Calculated properties

r²SCAN gives monoclinic Ag5Ir2 (C2/m) a density of states within about 0.2 eV of the Fermi level of 0.719 states/eV per atom.

vdW-DF-cx predicts that Pt4Cu3 (R3) has a density of states within about 0.2 eV of the Fermi level of 0.814 states/eV per atom.

GGA-PBEsol gives A15 V3Ge (uniaxially strained by +2.4% along [110]) a density of states within about 0.2 eV of the Fermi level of 1.464 states/eV per atom, an energy relative to the unstrained cell of 2.527 meV/atom and a uniaxial stress, positive in tension of 4.003 GPa.

LDA gives tetragonal IrRuGeSi (P4mm) a density of states within about 0.2 eV of the Fermi level of 0.481 states/eV per atom and a mean Fermi velocity of 4.900 10⁵ m/s.

rSCAN predicts that rock-salt ZrC (Fm-3m) (-2% uniaxial strain along [111]) has a density of states within about 0.2 eV of the Fermi level of 0.134 states/eV per atom, an energy relative to the unstrained cell of 6.645 meV/atom and a uniaxial stress, positive in tension of -8.099 GPa.

WC predicts that BaMgCu (P4/nmm) (on the lattice of BaMgAu) (remark: doubtful: it relaxed to a cell whose proportions differ from the given one's by over 8%) has a density of states within about 0.2 eV of the Fermi level of 0.793 states/eV per atom.

MVS gives Zr4N (Pm-3m) a density of states within about 0.2 eV of the Fermi level of 0.758 states/eV per atom.

r2SCAN+D3(BJ)-ATM+SOC predicts that tetragonal AgPd2Lu (P4/mmm) (using the ScPd2Ag cell parameters) has a density of states within about 0.2 eV of the Fermi level of 0.342 states/eV per atom and a mean Fermi velocity of 2.826 10⁵ m/s.